DFT results

crystal	space group	case	theory	result
monoclinic Ag2PbBr4	C2/m	biaxially strained by +1.5% in the (010) plane	DFT-PBEsol	lowest optical phonon at the zone centre (negative if imaginary) 15.11 cm⁻¹
YCuP2	I-4m2	-	DFT (r2SCAN)	lowest optical phonon at the zone centre (negative if imaginary) 49.93 cm⁻¹
cubic VFe2Si	Fm-3m	under an applied pressure of 7.5 GPa	DFT-PBEsol	lowest optical phonon at the zone centre (negative if imaginary) 264.8 cm⁻¹
Cr3Ru	Immm	-	SevenNet-l3i5 (machine-learned potential)	lowest optical phonon at the zone centre (negative if imaginary) 102.0 cm⁻¹
monoclinic Sb2Te2Se	P21/m	-	DFT (LDA)	lowest optical phonon at the zone centre (negative if imaginary) 31.72 cm⁻¹
trigonal MgCd3S3Se	P3m1	biaxially strained by +2.4% in the (0001) plane	DFT (r2SCAN)	lowest optical phonon at the zone centre (negative if imaginary) 34.43 cm⁻¹; mean electronic relative permittivity 5.162; long-wavelength refractive index (mean over directions) 2.272
trigonal SnSiC	P-3m1	uniaxial [1-100] strain of +1.5%	hybrid DFT (HSE06)	lowest optical phonon at the zone centre (negative if imaginary) 79.23 cm⁻¹
cubic TaCr2Mn	F-43m	biaxially strained by +1.2% in the (111) plane	DFT (r2SCAN)	lowest optical phonon at the zone centre (negative if imaginary) 220.8 cm⁻¹
rhombohedral Na2SrSnBr6	R3	-	DFT-PBEsol	lowest optical phonon at the zone centre (negative if imaginary) 41.59 cm⁻¹
hexagonal Hf3In3Al2	P-62m	-	hybrid DFT (HSE06)	lowest optical phonon at the zone centre (negative if imaginary) 77.01 cm⁻¹
rhombohedral CaBi2ZrO6	R3	under an applied pressure of 3 GPa	r2SCAN+D3(BJ)	lowest optical phonon at the zone centre (negative if imaginary) 79.87 cm⁻¹; mean electronic relative permittivity 5.304; long-wavelength refractive index (mean over directions) 2.303; birefringence (extraordinary less ordinary index) -0.077
tetragonal IrCuZnSn	I-4m2	-	DFT-PBEsol	lowest optical phonon at the zone centre (negative if imaginary) 92.09 cm⁻¹